Simulation summary

Calculations on MnCoGe in P6₃/mmc (biaxially strained by +2% in the (0001) plane) with r2SCAN (remark: doubtful) yield an energy relative to the unstrained cell of 11.23 meV/atom and a mean in-plane stress, positive in tension of 7.009 GPa. Calculations on h-boron nitride (under 1 GPa) with rev-vdW-DF2 yield a change in volume of -2.592 %.